First-principles data

When monoclinic Cu₈GdMg₃PSe₁₂Si₄Te₃ [Pm, monoclinic] is calculated with HSEsol, the enthalpy of formation is -0.63 eV atom⁻¹.